With r2SCAN+rVV10, we obtain for Ca3Sc2Bi4 [C2/m] an interband ε2 (3 eV) of 12 and an interband ε2 (5 eV) of 8.7.

With DFT-r2SCAN, we obtain for AuPd2Sb [P4/mmm, #123] an interband ε2 (3 eV) of 12 and an interband ε2 (5 eV) of 7.7.